Computed values

When a neutral N interstitial (N(i)) in ZrTi3V2Si6 [Pm] (24-atom host supercell) is calculated with AM05, the N(E) within ~0.4 eV of EF is 0.638 states/eV per atom.

When a sheet of AsP [P2/m] (1 layer) is calculated with optB88-vdW, the ionization potential is 5.81 eV.

We ran HSE06 on RbLiBr2 [P4/nmm] and found that its calculated widest band gap in the vicinity of the Fermi level is 4.976 eV and its calculated energy of the lowest unoccupied state relative to the highest occupied state is 4.976 eV.

We ran r2SCAN on Pt substituting for Ir (PtIr) in TaIrNiZn [I-4m2] (1/8 substitution) and found that its substitution energy E_sub is 0.20 eV.

We ran SevenNet-0 (machine-learned potential) on Ca2RhN2 [I4/mmm] and found that its ΔEf is -0.63 eV/atom.

When FeIr5In4 [P4/mmm] is calculated with MACE-MPA-0 (machine-learned potential), the bulk modulus B0 is 183 GPa.

When a slab cut parallel to the (001) plane of Pd2AuCu2 (thickness ≈ 9 Å, indexed as {110} in the underlying tetragonal cell, Zn substituted for the outermost Pd) is calculated with HSEsol, the calculated energy band gap is 0.00 eV.

We ran r2SCAN on Ge substituting for In (GeIn) (site 2 of 5) in In5Al2P7 [P1] (1/10 substitution) and found that its lattice parameter a is 4.082 angstrom, its b lattice parameter is 7.066 angstrom, its unit cell dimension c is 12.20 angstrom, its mean dopant-site bond length (CN = 4) is 2.434 angstrom and its lattice volume change on a per-atom basis is -0.703 %.

When a SrMgZnGe2(100) slab [I-4m2] (t_film = 4.4 Å) is calculated with AM05, the work function Φ is 2.20 eV.

When Zr3S [I-4] is calculated with r2SCAN, the lattice parameter a is 10.88 angstrom, the unit cell dimension c is 5.266 angstrom, the mass per unit volume is 6.513 g cm⁻³, the average nearest-neighbour interatomic distance is 2.684 angstrom and the minimum nearest-neighbour distance is 2.667 angstrom.

When Hf2TiZrO8 [I-4] is calculated with MACE-MPA-0 (machine-learned potential), the atomic volume is 11.2 Å3/atom.

When ScNi3PtAu [R3m] is calculated with r2SCAN (remark: doubtful: the cell and its end members may not have kept one structure), the ΔE_mix vs. F-43m ScNi4Au and F-43m ScPt4Au is -47.23 meV atom⁻¹.

We ran PBEsol on a neutral C interstitial (C(i)) in fcc plutonium dihydride (24-atom host supercell) (remark: not the ground state) and found that its largest displacement of a host atom is 0.143 angstrom.

When a neutral Zn vacancy (VZn) (site 1 of 4) in HgZn2S2Se [P3m1] (36-atom cell, μi = μi(pure element)) is calculated with r2SCAN, the E_form is 3.48 eV.

We ran PBEsol+DMFT on Ni7Cu2 [P-31m] and found that its largest lasting magnetic moment of any d shell in the paramagnetic regime is 0.333 Bohr magnetons and its largest instantaneous d-shell magnetic moment is 1.027 Bohr magnetons.

When an isolated sheet of SiBiTe3 [P-31m] (number of layers: 1) is calculated with r2SCAN+D3(BJ), the ΔEf is -0.14 eV/atom.

When a MgGa2Al2(100) slab [I4/mmm] (t_film = 6.2 Å) is calculated with HSE06 (remark: doubtful: it includes the strain energy of another functional's geometry), the surface formation energy is 0.83 J/m².

When Nb5VCoRh [Pmm2] is calculated with r2SCAN, the mass per unit volume is 8.771 g cm⁻³, the average nearest-neighbour interatomic distance is 2.571 angstrom, the lattice parameter a is 5.050 angstrom, the b lattice parameter is 5.065 angstrom, the unit cell dimension c is 5.013 angstrom and the average distance between Nb and its 14 nearest neighbours is 2.931 angstrom.

We ran WC on half-Heusler HoAuPb and found that its net magnetization is 1.23 μ_B/atom.

We ran PBEsol on Cu substituting for Co (CuCo) in CoNi3Al4 [Pmmm] (1/4 substitution) and found that its N(E) within ~0.4 eV of EF is 0.488 states/eV per atom.

We ran PBEsol on Ca2SnS4 [Pbam] and found that its calculated energy band gap is 0.69 eV. When Ca2SnS4 (orthorhombic) is measured, the band gap is 2.32 eV.

We ran PBEsol+DMFT on MnFe2Al [Fm-3m] (remark: not the ground state) and found that its largest lasting magnetic moment of any d shell in the paramagnetic regime is 2.809 Bohr magnetons and its largest instantaneous d-shell magnetic moment is 3.152 Bohr magnetons.

When a neutral Co vacancy (VCo) in MnCo2Si [P4/mmm] (32-atom host supercell) is calculated with r2SCAN, the average outward breathing displacement of the defect's nearest neighbours is -0.031 angstrom and the largest displacement of a host atom is 0.123 angstrom.

We ran vdW-DF3-opt1 on a CaCuIn2(010) slab [Cmcm] (t_film = 16.0 Å) and found that its work function Φ is 3.16 eV.